DFT results

Zr2Rh5Sb (Pbam) was studied in r²SCAN, where its ε″ (interband, 0.5 eV) equals 44, its ε″ (interband, 0.75 eV) equals 35, its ε″ (interband, 1 eV) equals 34, its ε″ (interband, 1.25 eV) equals 33, its ε″ (interband, 1.5 eV) equals 32 and its ε″ (interband, 2 eV) equals 29.